Task: estimate the DFT (r2SCAN) result for Y3Pt4Ga4 (Immm).
Answer: 4p-projected electron count per Ga site in the occupied bands 2.2 and centre of gravity of the occupied Ga 4p states with respect to the Fermi energy -3.41 eV

Task: estimate the r2SCAN+rVV10 result for monoclinic Cr2TaS6 (C2/m, monoclinic).
Answer: elastic tensor component C44 27.7 GPa, elastic tensor component C55 34.2 GPa, elastic tensor component C66 21.0 GPa, elastic tensor component C15 13.7 GPa, elastic tensor component C25 4.2 GPa and elastic tensor component C35 29.2 GPa

Q: What does hybrid DFT (HSE06) give for monoclinic BaMn2(PO4)2 (C2, monoclinic)?
A: The theoretical band gap is 4.6 eV.

Task: estimate the DFT (r2SCAN) result for monoclinic CuIrF6 (C2/c, monoclinic).
Answer: elastic tensor component C44 12.5 GPa, elastic tensor component C55 43.1 GPa, elastic tensor component C66 22.6 GPa, elastic tensor component C15 3.5 GPa, elastic tensor component C25 6.9 GPa and elastic tensor component C35 12.6 GPa

Q: What does r2SCAN+U give for trigonal TlMgUCl6 (P-31c, trigonal)?
A: The E_above_hull is 49 meV atom⁻¹ and the density is 3.97 g cm⁻³.

Task: estimate the r2SCAN+rVV10 result for monoclinic InSbS4 (P2/m, monoclinic).
Answer: G 21.3 GPa, Young's modulus E 53.1 GPa, Poisson's ratio (μ) 0.24, density 4.38 g cm⁻³, bulk modulus 24.9 GPa and universal elastic anisotropy index 4.6

Task: estimate the r2SCAN+rVV10 result for LaYH2I4 (P-6m2).
Answer: energy separation between the two highest valence bands 0.47 eV

Q: What does r2SCAN+rVV10 give for monoclinic In3SnBi (C2/m, monoclinic)?
A: The N(EF) including spin-orbit coupling is 0.45 per eV per atom.

Q: What does r2SCAN+rVV10 give for orthorhombic NH4Be(NH3)F3·NH3 (P212121, orthorhombic)?
A: The 2p-projected electron count per N site in the occupied bands is 4.3, the VBM-referenced center of mass of the occupied N 2p partial DOS is -4.64 eV, the 1s-projected electron count per H site in the occupied bands is 0.5, the VBM-referenced center of mass of the occupied H 1s partial DOS is -5.82 eV, the 2p-projected electron count per F site in the occupied bands is 5.7 and the VBM-referenced center of mass of the occupied F 2p partial DOS is -2.59 eV.

Task: estimate the DFT (r2SCAN) result for Sr3Al2ZrO8 (P-3m1).
Answer: elastic tensor component C11 197 GPa, elastic tensor component C12 78.0 GPa, elastic tensor component C13 53.1 GPa, elastic tensor component C33 257 GPa, elastic tensor component C44 45.4 GPa and elastic tensor component C14 1.1 GPa

Q: What does DFT (r2SCAN) give for tetragonal PrAu2Si2 (I4/mmm, tetragonal)?
A: The ε2 at 0.5 eV excluding the intraband (Drude) term is 5.6, the ε2 at 0.75 eV excluding the intraband (Drude) term is 21, the ε2 at 1 eV excluding the intraband (Drude) term is 27, the ε2 at 1.25 eV excluding the intraband (Drude) term is 26, the ε2 at 1.5 eV excluding the intraband (Drude) term is 19 and the ε2 at 2 eV excluding the intraband (Drude) term is 18.

Q: What does r2SCAN+rVV10 give for monoclinic Na2NpSnSe4 (P2/m, monoclinic)?
A: The formation energy is -1.3 eV atom⁻¹.

Q: What does r2SCAN+rVV10 give for C10H17NO5S (P-1)?
A: The atomic volume is 8 A^3/atom.

Q: What does DFT (r2SCAN) give for rhombohedral BaCa2Zn2Si2 (R-3m, rhombohedral)?
A: The mean Ba Bader volume is 29.7 Å³, the mean Ca Bader volume is 15.2 Å³, the mean Zn Bader volume is 23.5 Å³ and the mean Si Bader volume is 31.6 Å³.

Q: What does DFT (r2SCAN) give for orthorhombic NbPtB (Cmcm, orthorhombic)?
A: The lightness in the CIE L*a*b* color space is 80, the CIELAB red-green coordinate a* is -3, the yellowness (b*) is 2 and the CIELAB chroma C* is 4.

Task: estimate the r2SCAN+rVV10 result for monoclinic C8H18Cu2I2N2 (P21/c, monoclinic).
Answer: out-of-plane hole effective mass (⊥ ab) 5.5 m_e and b-axis hole effective mass 11 m_e

Q: What does r2SCAN+rVV10 give for triclinic C20H10F10 (P-1, triclinic)?
A: The mean C Bader volume is 9.6 Å³, the mean H Bader volume is 6.4 Å³ and the mean F Bader volume is 14.6 Å³.

Q: What does r2SCAN+U give for cubic Cs2CdNiF6 (Fm-3m, cubic)?
A: The E_above_hull is 17 meV atom⁻¹ and the density is 5.67 g cm⁻³.

Task: estimate the DFT (r2SCAN) result for CaRh2Ga5 (Immm).
Answer: optical reflectivity R at 450 nm 57 %, optical reflectivity R at 550 nm 60 %, optical reflectivity R at 633 nm 60 % and optical reflectivity R at 650 nm 59 %

Task: estimate the hybrid DFT (HSE06) result for Li2Mn3GaO8 (C2/m).
Answer: max abs(m) in Mn atomic spheres 3.36 μB

Task: estimate the DFT (r2SCAN) result for hexagonal Pd3Au3Zn2 (P-62m, hexagonal).
Answer: ρλ along the worst axis 12.7 ×10⁻¹⁶ Ω m²

Task: estimate the DFT (r2SCAN) result for orthorhombic LuCoC2 (Amm2, orthorhombic).
Answer: plasma frequency 2.61 eV, Fermi-surface rms average of vF 2.73 ×10⁵ m/s, interconnect figure of merit ρλ 21.3 ×10⁻¹⁶ Ω m², minimum plasma frequency 2.08 eV, maximum plasma energy ħω_p 3.24 eV and best-axis ρλ 13.7 ×10⁻¹⁶ Ω m²

Task: estimate the DFT (r2SCAN) result for orthorhombic La2LuSbO7 (Imma, orthorhombic).
Answer: hole effective mass along a 0.63 m_e, b-axis hole effective mass 3.1 m_e and hole mass parallel to the c-axis 6.9 m_e

Task: estimate the DFT (r2SCAN) result for rhombohedral Cu5Ge2 (R3m, rhombohedral).
Answer: ε2 at 3 eV excluding the intraband (Drude) term 16 and ε2 at 5 eV excluding the intraband (Drude) term 7.0